Relaxed structures from a DFT study of the reaction O-Zr(NMe2)2(OH)* + H2O → O-Zr(NMe2)(OH)2* + HNMe2 (co-reactant's ligand exchange; following O-H* + Zr(NMe2)4 → O-Zr(NMe2)3* + HNMe2 and then O-Zr(NMe2)3* + H2O → O-Zr(NMe2)2(OH)* + HNMe2; the grafted Zr is bonded to one O and one OH of the surface) on α-cristobalite SiO2(101) with 4.9 single silanols per nm²

They can include metastable forms, forms that only their symmetry keeps from distorting, and reference structures, such as a clean host or a free molecule. Many lattices were held, and may come from another functional. Learned potentials proposed many of the starting structures, and made any amorphous part.

A slab (2 C, 23 H, 1 N, 66 O, 32 Si and 1 Zr atoms), relaxed in r2SCAN+rVV10 with the first 40 atoms held:
125
Lattice="12.8567 0 0 -2.0524 12.6918 0 0 0 25" pbc="T T F"
H 7.08 2.814 6
H 3.353 5.987 6
H -0.375 9.16 6
H 8.755 12.333 6
H 1.73 0.184 6.474
H 10.859 3.357 6.474
H 7.132 6.53 6.474
H 3.405 9.703 6.474
O 5.86 1.102 7.332
O 2.133 4.275 7.332
O 11.262 7.448 7.332
O 7.535 10.621 7.332
Si 6.589 2.542 7.355
Si 2.862 5.715 7.355
Si -0.866 8.888 7.355
Si 8.264 12.061 7.355
Si 2.254 0.294 7.843
O 9.266 0.518 7.774
Si 11.383 3.467 7.843
O 5.539 3.691 7.774
Si 7.656 6.64 7.843
O 1.812 6.864 7.774
Si 3.929 9.813 7.843
O 10.942 10.037 7.774
O 0 2.816 7.898
O 9.129 5.989 7.898
O 5.402 9.162 7.898
O 1.675 12.335 7.898
Si 5.232 0.017 8.345
O 2.383 1.84 8.29
Si 1.505 3.19 8.345
O 11.512 5.013 8.29
Si 10.634 6.363 8.345
O 7.785 8.186 8.29
Si 6.907 9.536 8.345
O 4.058 11.358 8.29
O 7.806 2.577 8.414
O 4.078 5.75 8.414
O 0.351 8.923 8.414
O 9.48 12.096 8.414
Si 9.109 1.721 8.849
Si 1.649 8.063 8.848
Si 10.779 11.238 8.848
O 10.409 2.677 8.866
Si 5.378 4.893 8.854
O 6.681 5.849 8.866
O 2.953 9.02 8.868
O -0.773 12.192 8.867
O 5.25 0.663 9.828
O 1.548 3.837 9.821
O 10.644 7.011 9.824
O 6.923 10.153 9.839
O 8.949 1.129 10.346
O 1.438 7.45 10.326
O 10.561 10.658 10.337
O 5.186 4.321 10.353
O 0.114 2.161 11.23
O 1.778 11.683 11.246
Si 4.591 0.418 11.278
Si 0.891 3.583 11.267
O 9.205 5.374 11.275
Si 10.001 6.784 11.285
O 5.478 8.519 11.32
Si 6.299 9.91 11.303
O -0.134 4.783 11.605
O 8.999 7.997 11.646
O 5.295 11.139 11.65
O 3.587 1.617 11.659
Si 1.953 7.655 11.845
Si -1.749 10.859 11.847
Si 9.466 1.379 11.862
Si 5.692 4.525 11.88
O -0.289 10.192 11.998
O 10.923 0.746 12.132
O 7.159 3.882 12.087
O 3.417 7.012 12.052
O 9.572 2.946 12.209
O 2.105 9.225 12.189
O -1.592 12.425 12.214
O 5.819 6.086 12.272
Si 1.242 10.588 12.323
O 5.782 0.435 12.389
Si 12.48 1.105 12.363
O 2.044 3.6 12.4
Si 8.692 4.295 12.373
O 11.184 6.782 12.386
Si 4.938 7.434 12.41
O 7.463 9.95 12.422
Si -0.363 5.91 12.749
Si 5.084 12.326 12.713
O 8.4 0.62 12.827
Si 3.37 2.761 12.799
O 4.655 3.744 12.846
O 0.913 6.906 12.834
Si 8.81 9.123 12.804
O 10.074 10.127 12.847
O -0.137 1.763 13.835
O 1.457 11.178 13.799
O 8.826 4.893 13.873
O 5.163 8.001 13.905
H 0.772 1.723 14.17
O 3.035 2.123 14.246
H 9.714 5.1 14.191
O -0.694 5.201 14.176
O 4.778 11.677 14.209
H -0.351 4.311 14.317
O 8.674 8.487 14.284
H 7.903 7.934 14.447
H 4.553 8.6 14.388
H 5.29 10.903 14.482
H 3.733 1.65 14.752
Zr 2.643 11.418 15.354
O 4.982 0.69 15.607
H 5.763 1.248 15.641
O 3.781 9.72 15.557
H 0.909 9.291 16.007
H 3.609 9.11 16.281
H -0.437 10.071 16.84
C 0.647 9.892 16.888
N 1.389 11.142 16.915
H 0.849 9.278 17.779
H 3.63 0.232 17.994
C 1.032 11.979 18.039
H -0.044 12.205 18.033
H 1.259 11.49 18.998

A slab (2 C, 23 H, 1 N, 66 O, 32 Si and 1 Zr atoms), relaxed in r2SCAN+rVV10 with the first 40 atoms held:
125
Lattice="12.8567 0 0 -2.0524 12.6918 0 0 0 25" pbc="T T F"
H 7.08 2.814 6
H 3.353 5.987 6
H -0.375 9.16 6
H 8.755 12.333 6
H 1.73 0.184 6.474
H 10.859 3.357 6.474
H 7.132 6.53 6.474
H 3.405 9.703 6.474
O 5.86 1.102 7.332
O 2.133 4.275 7.332
O 11.262 7.448 7.332
O 7.535 10.621 7.332
Si 6.589 2.542 7.355
Si 2.862 5.715 7.355
Si -0.866 8.888 7.355
Si 8.264 12.061 7.355
Si 2.254 0.294 7.843
O 9.266 0.518 7.774
Si 11.383 3.467 7.843
O 5.539 3.691 7.774
Si 7.656 6.64 7.843
O 1.812 6.864 7.774
Si 3.929 9.813 7.843
O 10.942 10.037 7.774
O 0 2.816 7.898
O 9.129 5.989 7.898
O 5.402 9.162 7.898
O 1.675 12.335 7.898
Si 5.232 0.017 8.345
O 2.383 1.84 8.29
Si 1.505 3.19 8.345
O 11.512 5.013 8.29
Si 10.634 6.363 8.345
O 7.785 8.186 8.29
Si 6.907 9.536 8.345
O 4.058 11.358 8.29
O 7.806 2.577 8.414
O 4.078 5.75 8.414
O 0.351 8.923 8.414
O 9.48 12.096 8.414
Si 9.106 1.719 8.854
O 10.409 2.675 8.866
Si 5.375 4.889 8.851
O 6.68 5.844 8.867
Si 1.653 8.065 8.852
O 2.953 9.024 8.866
Si 10.78 11.24 8.852
O -0.773 12.194 8.866
O 5.279 0.691 9.806
O 1.536 3.838 9.821
O 10.643 6.985 9.837
O 6.894 10.184 9.825
O 5.154 4.279 10.329
O 8.927 1.138 10.355
O 1.478 7.487 10.351
O 10.586 10.675 10.353
Si 4.604 0.42 11.236
O 0.079 2.182 11.232
O 1.784 11.688 11.165
Si 0.871 3.596 11.264
O 9.206 5.366 11.326
Si 10.006 6.776 11.306
O 5.531 8.488 11.289
Si 6.286 9.917 11.295
O 3.563 1.601 11.586
O -0.132 4.809 11.612
O 9.019 8.005 11.647
O 5.23 11.092 11.678
Si 9.417 1.363 11.884
Si 5.67 4.477 11.852
Si 1.978 7.703 11.878
Si -1.756 10.888 11.875
O 7.135 3.827 12.036
O 10.886 0.744 12.136
O 3.442 7.081 12.132
O -0.278 10.27 12.075
O 5.812 6.037 12.208
O 2.095 9.276 12.243
O 9.532 2.925 12.258
Si 1.266 10.664 12.314
O -1.627 12.457 12.253
O 5.769 0.442 12.359
Si 12.432 1.134 12.369
O 2.034 3.599 12.391
Si 8.645 4.275 12.39
O 11.189 6.78 12.413
Si 5.005 7.421 12.402
O 7.487 9.997 12.367
Si 3.348 2.725 12.735
Si 5.037 12.283 12.744
O 8.364 0.574 12.84
O 4.628 3.705 12.828
Si -0.339 5.93 12.769
O 0.921 6.947 12.843
Si 8.795 9.14 12.793
O 10.083 10.12 12.863
O 1.572 11.362 13.743
O -0.202 1.822 13.833
O 8.683 4.861 13.899
O 5.354 7.978 13.873
O 3.006 1.98 14.149
H 3.334 1.075 14.226
H 0.714 1.821 14.15
O -0.577 5.218 14.209
H 9.494 5.27 14.219
O 4.729 11.59 14.21
H -0.452 4.263 14.254
O 8.575 8.493 14.257
H 7.672 8.193 14.434
H 4.652 8.384 14.443
H 4.887 12.129 15.006
H -0.628 10.937 15.123
O 3.401 8.946 15.363
Zr 2.591 10.789 15.362
H 2.921 8.154 15.627
C -0.487 10.624 16.159
H -1.016 9.672 16.303
N 0.926 10.493 16.459
O 3.576 12.147 16.453
H -0.963 11.37 16.814
H 3.359 12.617 17.26
C 1.171 10.085 17.831
H 2.247 9.983 18.029
H 0.704 9.113 18.05
H 0.772 10.817 18.549
